* reaction of Si(NH2)2F-NHSiH3 (SiN cluster model) with liquid water to break the Si-N bond, 1 further explicit water, in pure water, associative path: DLPNO-CCSD(T)/CBS//B3LYP-D4 plus ωB97M-V/SMD solvation (remark: this method missed its lab check) ΔG of the reactant complex vs. separated reactants (25 °C) 20.3 kJ/mol, relative Gibbs free energy of TS1 (Si-O bond forming and 2 H transfers, 25 °C, separated reactants set to zero) 84.1 kJ/mol, free-energy difference at 25 °C (first intermediate, an adduct, minus separated reactants) -24.4 kJ/mol, ΔG(IM2) relative to isolated reactants (adduct, T = 25 °C) 48.3 kJ/mol, ΔG(INT3, adduct) vs. separated reactants at 25 °C 27.2 kJ/mol, Gibbs free energy change at 25 °C on going from the separated reactants to transition state 4 (breaking of the Si-N bond) 37.7 kJ/mol